DFT results

rev-vdW-DF2 gives the band of the bend of CH bonded to two C and O (mixed with the umbrella of CH3 bonded to C; 3 modes per cell) at the reacting site after the step O-SiMe3* + [AlMe2(OiPr)]2 → O-Al2Me3(OiPr)2* + SiMe4 (earlier: SiMe3(NMe2) binds at O-H and loses NMe2 as HNMe2) on α-cristobalite SiO2(101) surface with 4.9 single silanol groups per nm² (1.6 nm² surface cell) (remark: such values missed their lab check in r2SCAN+rVV10; the product may have lower forms) an intensity-weighted average harmonic wavenumber of 1327 cm⁻¹.